DFT results

formula; space group; theory; result
BaAuSnGe2; #107; SevenNet-l3i5 (machine-learned potential); "Voigt–Reuss–Hill shear modulus 10.23 GPa; E_Hill 28.89 GPa; C11 67.95 GPa; C12 48.10 GPa; C13 47.66 GPa; C33 73.45 GPa"
ScTi2N2; #71; MACE-MPA-0 (machine-learned potential); "Voigt–Reuss–Hill shear modulus 104.8 GPa; E_Hill 255.7 GPa; isotropic Poisson ratio (VRH) 0.221; polycrystalline P-wave velocity 8.053 km s⁻¹; aggregate shear-wave velocity VS 4.821 km s⁻¹; θD from elastic constants 685.6 K"